Calculated properties

According to HSE06 hybrid DFT, orthorhombic ordered Ba3Al0.5In1.5O6 [Amm2, #38] (remark: doubtful: it includes the strain energy of another functional's geometry) has a ΔH_mix relative to Ba3In2O6 (I4/mmm) and Ba3Al2O6 (I4/mmm) of 5.948 meV per atom. According to r2SCAN+D3(BJ), neutral Li at an interstitial site in cubic LuF3 [Pm-3m, #221] (supercell size: 32 atoms) has a total magnetic moment per cell of 1 Bohr magnetons and a maximum local spin moment of 0.021 Bohr magnetons. At the HSE06 hybrid DFT level, tetragonal AuCuCs2Br6(100) [I4/mmm, #139] (15.1 Å thick layer) shows a mean NN distance of 2.681 Å, a film thickness (nucleus to nucleus) of 15.21 Å and a closest atom–atom distance of 2.260 Å. According to HSE06+D3, monoclinic KN2O2SF5 [P21/m, #11] has a calculated widest gap in the density of states around E_F of 5.591 eV and a calculated HOMO-LUMO gap of 5.591 eV.